Computed values

| Formula | Symmetry | Theory | Remark | Result |
|---|---|---|---|---|
| Y2MnFeO6 | #14 | Boltzmann equation in the hybrid HSE06 | without scattering by spins, k-mesh untested | HSE06 anisotropy ratio (max/min) of the lattice thermal conductivity at room temperature 1.39; HSE06 lattice thermal conductivity along the least conductive direction at room temperature 3.20 W/m-K; HSE06-BTE ⟨κ_l⟩ at room temperature 3.75 W/m-K |
| MoRu3 | #194 | linear response in r2SCAN | - | electron-phonon coupling strength from r²SCAN with any correction for spin-orbit interaction 0.77 |